formula & symmetry & system & theory & remark & result \\
\hline
As2InK2Li & Cmce, no. 64 & - & DFT-HSE06 & - & calculated E_g (direct) 1.362 eV \\
CuGe2Mg2Ni(010) surface & Ibam, no. 72 & slab thickness = 18.5 Å & r2SCAN+rVV10 & - & average DOS within approximately ±0.2 eV of the Fermi level 0.485 states/eV per atom \\
CoMo2Ni & P4/mmm, no. 123 & neutral V(Ni), 32 atoms per supercell, pure elements as reference & DFT-r2SCAN & - & ΔE_f 2.4 eV \\
Pb2Sn6Se5S3 & Cm & - & DFT (LDA) & doubtful: it includes the strain energy of another functional's geometry & formation energy -0.5 eV per atom \\
AlCaO5Ta & C2/c, no. 15 & Cd(Al), substituted fraction x = 1/4 & SCAN+rVV10 & - & total spin moment m_s of the cell 1 μB; largest single-site spin moment (m_max) 0.256 μB \\
Ta2Ti & P63/mmc, no. 194 & - & DFT-r2SCAN & doubtful: the cell and its end members may not have kept one structure & alloy formation energy referenced to the P6/mmm phases of titanium and tantalum 6.396 meV/atom \\
AsClNbO5Rb & P4/nmm, no. 129 & Zr(Nb), substituted fraction x = 1/4 & DFT-PBEsol & - & total spin moment m_s of the cell 1 μB; largest single-site spin moment (m_max) 0.424 μB \\
Ge4MoRu3 & R3, no. 146 & - & PET-OMAD-S (machine-learned potential) & - & polycrystalline transverse sound velocity 2.949 km s⁻¹; Θ_D (elastic) 403.5 K \\
F2Ra2Te(100) surface & I4/mmm, no. 139 & slab thickness = 8.9 Å & HSEsol & - & calculated band gap E_g 1.2 eV \\
C2N3Ta5 & Cm, no. 8 & neutral V(C) (site 1 of 2), 30 atoms per supercell, pure elements as reference & rev-vdW-DF2 & doubtful: it includes the strain energy of another functional's geometry & ΔE_f 2.2 eV \\
Al3As7Ga2In2 & Cm, no. 8 & Cd(Al) (site 3 of 3), substituted fraction x = 1/9 & DFT-r2SCAN & - & unit cell dimension a 7.113 Å; b-axis length 4.106 Å; lattice parameter c 23.70 Å; average nearest-neighbor distance at the 4-coordinate dopant site 2.611 Å; volume change per atom 0.894 % \\
F6InLa & Fm-3m, no. 225 & S(F), substituted fraction x = 1/24 & DFT-r2SCAN & - & total spin moment m_s of the cell 1 μB; largest single-site spin moment (m_max) 0.703 μB \\